First-principles data

With MACE-MPA-0 (machine-learned potential), we obtain for Al2AuCuSe4 (space group I-4) (under 4 GPa pressure) a cell volume per atom of 22 A^3/atom.
With HSE, we obtain for In2GaAlSe4 (space group I-4) a calculated electronic band gap of 2.0 eV.
Calculations on LiO2Br (space group Cmcm) (using the LiO2Cl cell parameters) with rev-vdW-DF2 yield a bulk modulus K of 44 GPa.
Calculations on FeIr4Mg3 (space group P4/mmm) with HSE yield a polycrystalline transverse sound velocity of 2.707 km/s and a θ_D from elastic constants of 369.7 K.
Calculations on Sn2Zn4Rh8CdMg (space group I4/mmm) (using the MgCdRh8Zn4Ge2 cell parameters) with optPBE-vdW yield a calculated electronic band gap of 0.0 eV.
Calculations on CoTi4Se8 (space group C2/m) (using the Ti4CoS8 cell parameters) with GGA-PBEsol yield an average nearest-neighbor distance of 2.375 Å and a mean radius of the first coordination shell around the selenium site of 2.440 Å.
Calculations on RhFeBaO6 (space group P312) with PBEsol+DMFT yield a calculated electronic band gap of 0.0 eV.
Calculations on C6H10S2 (space group P21/c) ((001)-plane biaxial strain: -1.5%) with rVV10 yield a directional harmonic mean hole mass ⟨1/m_h*⟩⁻¹ of 1.200 m_e, a strain energy E_s of 0.331 meV/atom and an average in-plane normal stress (+ tensile, − compressive) of -0.313 GPa.
Calculations on La2CoGa10 (space group I4/mmm) with MACE-MPA-0 (machine-learned potential) (remark: without LO-TO splitting) yield a highest optical phonon frequency at Γ of 245 cm⁻¹.
With HSE06+D3(BJ), we obtain for MgCdSn4O6 (space group Pm) (-2% biaxial strain in the (001) plane) a calculated electronic band gap of 0.3 eV.
With MACE-MPA-0 (machine-learned potential), we obtain for W2AlInO8 (space group P-3m1) an elastic stiffness coefficient c44 of 24.01 GPa, a ν_VRH of 0.212, a longitudinal acoustic velocity (polycrystalline average) of 4.121 km/s, a polycrystalline transverse sound velocity of 2.491 km/s and a θ_D from elastic constants of 316.0 K.
Calculations on BaGeAs2O8 (space group C2/m) (-1.6% biaxial strain in the (001) plane) with HSE12 yield a calculated electronic band gap of 5.7 eV.
Calculations on YIn2ScN4 (space group Pmm2) with SOGGA yield a CBM effective mass of 0.24 m_e.
Calculations on BiAuO2 (space group C2/m) with GGA-PBEsol yield a cell volume per atom of 18 A^3/atom.
Calculations on InHg2AgSe4 (space group P1) with GAM yield a cell volume per atom of 32 A^3/atom.
Calculations on Sn3VS7Se (space group P3m1) with rVV10 yield a DOS within ~0.4 eV of E_F of 0.319 states/eV per atom, a spin polarisation near the Fermi level of 70.81 % and a maximum local spin moment of 1.238 μB.
With PET-OMAD-S+D3(BJ) (machine-learned potential), we obtain for ZnAs2Te (space group R3m) a lowest Γ-point phonon frequency excluding acoustic modes (imaginary reported as negative) of 54.58 cm⁻¹.
With GGA-PBEsol, we obtain for CrNb5 (space group Cmmm) ((001)-plane biaxial strain: +1%) a cell volume per atom of 17 A^3/atom.
With vdW-DF-cx, we obtain for YLaRb2O4 (space group P2/m) a cell volume per atom of 18 A^3/atom.
With r2SCAN+rVV10, we obtain for C6H8N2O3 (space group C2/c) (under 1.5 GPa pressure) a calculated electronic band gap of 3.4 eV.
With GGA-PBEsol, we obtain for MnZnO3 (space group Cmcm) a ρ of 4.131 g/cm³, an average nearest-neighbor distance of 1.798 Å, a lattice parameter a of 5.280 Å, a cell length b of 9.760 Å, a unit cell dimension c of 5.252 Å and a mean Zn-site bond distance (CN = 5) of 2.042 Å.
With MGGAC, we obtain for DyPtSb (space group I-4m2) a calculated electronic band gap of 0.0 eV.
Calculations on CaAg2SiS4 (space group Pmn21) ((001) plane strained biaxially by +3%, remaining dimensions unchanged) with GGA-PBEsol yield an onset of the high-absorption region (α ≥ 10/μm) of 2.997 eV, a R(589 nm) of 23.46 %, an index of refraction at 589 nm of 2.876, an optical extinction coefficient at a wavelength of 589 nm of 0.088, an index of refraction at 193 nm of 2.016 and an optical extinction coefficient at a wavelength of 193 nm of 1.434.
With PET-OMAD-S+D3(BJ) (machine-learned potential), we obtain for C4H6O2S2 (space group P-1) a lowest Γ-point phonon frequency excluding acoustic modes (imaginary reported as negative) of 46.32 cm⁻¹.